* GePtO$_4$ (Cmmm): AM05 volume 10.3 Å³/atom
* FeCo$_2$Pt$_5$Ni$_2$ (P4/mmm), substitutional Cu on the Co site, x_Cu = 10%: r2SCAN lattice parameter a 2.704 angstrom, cell parameter along the c axis 18.32 angstrom, average distance from the impurity site to the 12 nearest atoms 2.684 angstrom, relative change in volume per atom 0.213 %
* B2 IrAl (Pm$\bar{3}$m): r2SCAN lattice parameter a 2.993 angstrom; vs measured: a = 2.977 Å (B2)
* TiHf3Se8 (P2/m): HSE06+D3(BJ) calculated VBM–CBM gap 0.73 eV
* InGa$_2$As$_3$ (Pmm2), substitutional Al on the Ga site (site 2 of 3), site fraction 1/8: LDA calculated HOMO-LUMO gap 0.016 eV
* EuAgP (P6$_3$/mmc), neutral missing P atom, 24-atom host supercell: PBEsol mean outward relaxation of the nearest neighbours around the defect -0.152 angstrom, maximum atomic displacement in the host lattice 0.152 angstrom
* TlInAl$_2$Po$_4$ (I422): r2SCAN volume 33.6 Å³/atom
* (010) In$_2$Al$_2$AsSb$_3$ surface (P1), t$_{film}$ = 4.4 Å: PBEsol E$_{vac}$ − E$_{VBM}$ 5.05 eV
* (001) ZrIr$_4$Sn$_6$ surface (I$\bar{4}$2m), t$_{film}$ = 9.6 Å: PBEsol WF 4.59 eV
* Nb$_2$CoRh (C2/m): r2SCAN crystallographic density D$_x$ 9.686 g/cm3, avg. NN distance r$_{NN}$ 2.657 angstrom, lattice parameter a 9.011 angstrom, lattice parameter b 5.521 angstrom, cell parameter along the c axis 6.556 angstrom, lattice parameter β (conventional cell) 133.0 °
* Ga2SeS (R3m), sheet, 3 layers: rSCAN (remark: doubtful) E$_{vac}$ − E$_{VBM}$ 5.46 eV
* (001) K$_2$SnBr$_4$ surface (C2/m), t$_{film}$ = 15.7 Å: LDA E$_{vac}$ − E$_{VBM}$ 5.63 eV
* Ti$_2$MnRh$_2$CuGa$_2$ (P$\bar{4}$m2), neutral missing Ga atom, 32-atom supercell, referenced to the pure elements: r²SCAN+rVV10 formation energy 3.70 eV
* TiSn$_2$PtSe$_8$ (P1), neutral missing Se atom (site 3 of 8), 24-atom host supercell: rev-vdW-DF2 electronic DOS in a window of about ±0.4 eV centered on the Fermi energy 0.300 states/eV per atom
* In6ReO12 (R-3), neutral H interstitial, 38-atom cell, from the pure elements: LDA (remark: doubtful: it includes the strain energy of another functional's geometry) formation energy -0.17 eV
* Ba$_2$Zn$_4$Ga$_3$Ge (C222), substitutional Al on the Ga site (5-fold site), site fraction 1/9: r2SCAN lattice parameter a 6.325 angstrom, lattice parameter b 6.339 angstrom, cell parameter along the c axis 10.96 angstrom, average distance from the impurity site to the 5 nearest atoms 2.662 angstrom, relative change in volume per atom 0.324 %
* (10$\bar{1}$0) UAu$_2$ surface (P6/mmm), t$_{film}$ = 12.4 Å: r2SCAN (remark: not the ground state) net magnetic moment μ 1.07 Bohr magnetons per atom
* Sc3RhNi2 (P4/mmm), (110) surface, 4.4 Å film: BEEF-vdW (remark: doubtful) electronic DOS in a window of about ±0.2 eV centered on the Fermi energy 0.721 states/eV per atom
* V$_8$Ni (I4/mmm), neutral missing vanadium atom (14-fold site), 27-atom host supercell: r2SCAN maximum atomic displacement in the host lattice 0.210 angstrom
* Ca$_2$Au$_6$Sb, thin (10$\bar{1}$0)-oriented layer, ~11 Å thick, indexed on the ordered crystal's axes: PBEsol calculated VBM–CBM gap 0.00 eV
* TaNb$_6$MoC$_4$ (P3m1), neutral Ta antisite on the Mo site, 48-atom supercell, referenced to the pure elements: HSE06 (remark: doubtful: it includes the strain energy of another functional's geometry) formation energy -0.88 eV
* BaMnS$_2$O$_8$ (R$\bar{3}$), neutral missing O atom (4-fold site), 36-atom host supercell: HSEsol calculated largest gap near E$_F$ 5.773 eV, calculated HOMO-LUMO gap 5.773 eV, total spin magnetic moment of the cell 15 Bohr magnetons, largest local spin magnetic moment μ$_{spin}$ 4.486 Bohr magnetons
* (11$\bar{2}$0) RuIr$_3$ surface (R$\bar{3}$m), t$_{film}$ = 6.7 Å: r2SCAN electronic DOS in a window of about ±0.2 eV centered on the Fermi energy 1.359 states/eV per atom
* PdAsS (P2$_1$3), substitutional P on the S site, site fraction 1/8: r2SCAN ΔE$_{sub}$ 0.31 eV